Simulation summary

An In atom (bonded to 6 O at 2.13 to 2.36 Å) in amorphous InGaZnO<sub>4</sub> generated with a cooling rate of 3 K/ps (defect-free, quenched sample 4) was studied in HSE06 on r2SCAN geometries (remark: such values missed their lab check, which had only other elements; a learned potential made the glass), where its ¹¹⁵In quadrupole coupling C_Q (eQV_zz/h) equals 258 MHz.